Simulation summary

At the PBEsol on HSE06 geometries level, the complex formed by a substitutional Al impurity at the Si site and a substitutional Al impurity at the Si site in 4H-SiC (4H polytype, charge -1, spin 1/2, on the hexagonal site of Si and the hexagonal site of Si, about Cs symmetry, nucleus: Si with 4 C at 1.87 to 1.90 Å, 4.77 Å from the atom with the most spin, mean of 2 alike) shows a net spin on the atom (in its Voronoi cell) of 0.010 electrons.
According to r²SCAN on HSE06 geometries, the complex formed by a substitutional N impurity at the O site and a substitutional N impurity at the O site in ordered Hf₀.₅Zr₀.₅O₂ [Pc] (polar orthorhombic phase, Hf and Zr in alternate (001) planes, charge -1, spin 1/2, on the O site with 2 Hf and 1 Zr at a mean 2.11 Å and the O site with 2 Hf and 2 Zr at a mean 2.19 Å, about C1 symmetry, nucleus: Hf with 6 O at 2.04 to 2.25 Å and 1 N at 2.17 Å, 2.17 Å from the atom with the most spin) (remark: this charge is never the stable one) has a net spin on the atom (in its Voronoi cell) of -0.006 electrons.
At the PBEsol on HSE06 geometries level, a substitutional Re impurity at the Sn site in rutile SnO₂ [P4₂/mnm] (charge +2, spin 1/2, about D2h symmetry, nucleus: Sn with 6 O at 2.04 to 2.14 Å, 3.22 Å from the atom with the most spin, mean of 2 alike) shows a net spin on the atom (in its Voronoi cell) of 0.031 electrons.
At the DD-PBE0 on HSE06 geometries level, the complex formed by a substitutional Sn impurity at the In site and interstitial O in bixbyite In₂O₃ (charge 0, spin 1/2, on the In site with 6 O at a mean 2.19 Å, about C1 symmetry, nucleus: Sn with 7 O at 2.04 to 2.22 Å, part of the defect, 2.04 Å from the atom with the most spin) (remark: this charge is never the stable one) shows a net spin on the atom (in its Voronoi cell) of -0.009 electrons.